At the r2SCAN+D3(BJ) level, monoclinic InGa₅TeSe₅ [Cm, #8] shows a formation energy from the elements of -0.61 eV/atom.
At the r2SCAN+D3(BJ)-ATM level, monoclinic In₄Al₃P₅Sb₂ [Cm, #8] shows a formation energy from the elements of -0.38 eV/atom.